compound & space group & theory & volume [Å³/atom] \\
\hline
trigonal ordered Mg₁.₅Zn₀.₅SiO₄ & #164 & r2SCAN+rVV10 & 10.3 \\
cubic PdPtTiMg & #216 & GGA-PBEsol & 15.3 \\